First-principles data

r2SCAN+rVV10//rev-vdW-DF2 run on AlH2(CH3)* → AlH(CH3)* + H* on Al/Cu-terminated η2-CuAl(001) (axes b < c < a) (remark: the same calculation in rev-vdW-DF2 missed its lab check) finished: Ea from the adsorbed reactant = 0.77 eV, ETS relative to the gas-phase reactant = -1.70 eV
r2SCAN+rVV10//rev-vdW-DF2 run on the reaction HCOOH* → COOH* + H* on Ir(211) precovered with 1.6 (MeCp) per nm², 1.82 nm² cell (remark: the same calculation in rev-vdW-DF2 missed its lab check on clean surfaces' barriers) finished: Ea from the adsorbed reactant = 0.09 eV, reverse reaction barrier with respect to separately adsorbed products = 1.29 eV
r2SCAN+rVV10//rev-vdW-DF2 run on reaction Al(Me-amd)* → Al* + Me-amd* on Al/Cu-terminated θ-CuAl2(101), Me-amd: N,N'-dimethylacetamidinate (remark: the same calculation in rev-vdW-DF2 missed its lab check) finished: Ea from the adsorbed reactant = 0.69 eV
r2SCAN+rVV10//rev-vdW-DF2 run on elementary step Rh(acac)(CO)2(ads) → Rh(CO)2(ads) + acac(ads) on CH3-precovered Rh(111) (6.4 CH3/nm²), 1.57 nm² cell, acac: acetylacetonate (remark: the same calculation in rev-vdW-DF2 missed its lab check on clean surfaces' barriers; DFT didn't follow the whole path; the slab's lower magnetic state isn't used) finished: Ea from the adsorbed reactant = 2.59 eV, ETS(covered) − ETS(clean), both relative to the gas phase = 2.68 eV
optB88-vdW//rev-vdW-DF2 run on PF3* dissociation to PF2* and F* on Mo/Si-terminated t-MoSi2(110) (remark: the same calculation in rev-vdW-DF2 missed its lab check) finished: Ea from the adsorbed reactant = 0.76 eV, ETS relative to the gas-phase reactant = -0.97 eV
RPBE//rev-vdW-DF2 run on reaction Ti(CH3CH(CH2)O)(CH3CH(CH3)O)* → Ti(CH3CH(CH3)O)* + CH3CH(CH2)O* on Si/Ti-terminated Ti5Si3(0001) (remark: the program warned about an electronic state) finished: Ea from the adsorbed reactant = 1.49 eV
RPBE//rev-vdW-DF2 run on Al(Me-amd)(C2H5)2(ads) → Al(C2H5)2(ads) + Me-amd(ads) on RuAl(110) (Al/Ru-terminated), Me-amd: N,N'-dimethylacetamidinate (remark: the reactant is unbound in this method, so this means little) finished: Ea from the adsorbed reactant = 0.10 eV
rev-vdW-DF2 run on the reaction NH3* → NH2* + H* on Ru(10-15) precovered with 0.6 cymene per nm², 1.69 nm² cell, cymene: p-cymene (remark: this method missed its lab check on clean surfaces' barriers; the barrier may be too high, as the path starts above the reactants' lowest state; the search may have missed a lower arrangement of the layer) finished: Ea from the adsorbed reactant = 0.86 eV, reverse reaction barrier with respect to separately adsorbed products = 1.61 eV
optB88-vdW//rev-vdW-DF2 run on reaction Sc(CH3NC(CH3)NCH2)Cp2* → ScCp2* + CH3NC(CH3)NCH2* on Sc/Si-terminated ScSi(010) (axes c < a < b) (remark: the same calculation in rev-vdW-DF2 missed its lab check; an adsorbate's ring lies on the surface, and has nearly left its metal; only an estimate, as no saddle converged) finished: Ea from the adsorbed reactant = 1.00 eV
r2SCAN+rVV10//rev-vdW-DF2 run on loss of one O atom from adsorbed MoO2Br2 to the Mo(321) surface, leaving MoOBr2* and O*, at an aluminum precoverage of 5.4 atoms per nm², slab area 1.11 × 10⁻¹⁴ cm² per cell (remark: the same calculation in rev-vdW-DF2 missed its lab check on clean surfaces' barriers; it may split as it lands) finished: Ea from the adsorbed reactant = 0.43 eV
rev-vdW-DF2 run on reaction Ru(Me-amd)2(CO)2* → Ru(CH3NC(CH3)NCH2)(Me-amd)(CO)2* + H* on Ru/Si-terminated CsCl-type RuSi(110), Me-amd: N,N'-dimethylacetamidinate (remark: this method missed its lab check; the barrier may be too low, as DFT didn't follow the whole path) finished: Ea from the adsorbed reactant = 1.01 eV, ETS relative to the gas-phase reactant = -0.28 eV
rev-vdW-DF2 run on reaction Al(CH3CH(CH2)CH3)2(EtCp)* → Al(CH3CH(CH2)CH3)(EtCp)* + CH3CH(CH2)CH3* on Al-terminated Ni2Al3(10-11) (remark: this method missed its lab check; an adsorbate's ring lies on the surface, and has nearly left its metal; the barrier may be too low, as DFT didn't follow the whole path) finished: Ea from the adsorbed reactant = 0.58 eV